{"formula": "RuAl", "sg": "Pm3̄m", "case": "V_Ru–C complex, 2 Al and 3 Ru around C, counting Ru vacancy formation relative to pure Ru, C supplied by CH₄ with loss of H₂", "xc": "r²SCAN+rVV10 on rescaled r²SCAN geometries", "remark": "not checked against measurements; a site further from the vacancy may bind it more", "solution energy (without zero-point energy) [eV]": 4.30, "solution energy (with zero-point energy from r2SCAN) [eV]": 3.76}
{"formula": "the gas-phase dissociative electron attachment e⁻ + BCl2(NCO) → BCl(NCO) + Cl⁻", "xc": "CCSD(T)//ωB97X-D3(BJ)", "remark": "not checked against measurements", "thermochemical threshold energy at 0 K [eV]": 1.54}
{"formula": "added Zn atom in a-Al₃O₃N", "case": "q = +2, average of the lowest-energy sites of the cells", "xc": "DFT-r2SCAN", "remark": "a learned potential made the glass", "Bader charge of Zn [e]": 1.24, "net spin moment [μB]": 0}
{"formula": "clean TiN(100)", "case": "reaction MoOF4 → MoOF3* + F* at a full inhibitor layer of bis(dimethylamino)dimethylsilane (bound by SiMe2(NMe2)2 → SiC4H12N* + C2H6N*; 1.1 per nm²), 10 Pa gas pressure, 1.78 nm² cell", "xc": "transition-state theory on rev-vdW-DF2//r²SCAN+rVV10", "remark": "not checked against measurements; its electronic state is in doubt; with estimated vibrations", "Arrhenius activation energy of the reaction from the adsorbed state (400 °C) [eV]": 1.30, "log10 of the rate constant of the reaction from the adsorbed state in s⁻¹ (400 °C)": 3.5, "log10 of the reverse rate constant in s⁻¹ (400 °C)": 5.8, "log10 of the forward rate per site in s⁻¹, ignoring the reverse reaction (400 °C)": 3.4}
{"formula": "one Ir atom on free-standing pristine monolayer 1T-ZrS2", "case": "at the transition state for passing through", "xc": "r²SCAN+rVV10", "deformation energy of the sheet [eV]": 3.22}
{"formula": "bare W(110)", "case": "C atom (in C2H6N; bonded to 3 H and N; one of 2 alike) of the adsorbed product of the step SiMe3* → SiMe2* + Me* (earlier: SiMe3(NMe2) dissociates at its bond to NMe2), coverage 0.88 per nm²", "xc": "RPBE ΔSCF on r²SCAN+rVV10 geometries", "remark": "its lab check passed, but had no case like this; the product may have lower forms", "core-level C 1s binding energy (from the Fermi level, calibrated to one measured line) [eV]": 285.32}
{"formula": "wurtzite GaN with Nd on 16.7% of the cation sites", "case": "stress-free, one quasi-random Ga40Nd8N48 cell, uniform polarization reversal through the layered hexagonal structure", "xc": "HSE06 on r²SCAN+rVV10 geometries", "remark": "not checked against measurements", "switching barrier [meV per formula unit]": 393.4}
{"formula": "amorphous InGaZnO₄ (a-InGaZnO₄)", "case": "In atom (bonded to 5 O; to 6 O without the defect; 3.46 Å from the defect) at interstitial H (charge -1; as H on metal; nearest metals Zn at 1.7 Å, Zn at 1.7 Å, Ga at 2.2 Å, In at 2.8 Å and In at 3.0 Å)", "xc": "LAK on r²SCAN geometries", "remark": "such values missed their lab check, which had only other elements; a learned potential made the glass; usually not the lowest form at this charge", "quadrupole coupling C_Q of ¹¹⁵In [MHz]": 253}